Simulation summary

Task: estimate the LAK on r²SCAN geometries result for a Ga atom (bonded to 4 O; 2.59 Å from the defect) at an O vacancy (charge +2; the missing O was bonded to 1 Ga and 2 Zn; nearest metals Zn at 2.0 Å, Zn at 2.0 Å, Ga at 2.6 Å, Ga at 2.9 Å and In at 3.7 Å) in amorphous form of InGaZnO<sub>4</sub> (remark: such values missed their lab check; a learned potential made the glass; includes a lasting rearrangement of the glass).
Answer: quadrupole coupling C_Q of ⁷¹Ga 12.6 MHz

Q: What does LAK on r²SCAN geometries give for a Ga atom (bonded to 5 O; 3.11 Å from the defect) at an O vacancy holding one H (charge +1; as H on metal; the missing O was bonded to 3 Ga; nearest metals Ga at 1.7 Å, Ga at 1.9 Å, Ga at 2.0 Å, Zn at 3.5 Å and Zn at 3.5 Å) in amorphous In-Ga-Zn oxide (In:Ga:Zn = 1:3:2) (remark: such values missed their lab check; a learned potential made the glass)?
A: The quadrupole coupling C_Q of ⁷¹Ga is 31.8 MHz.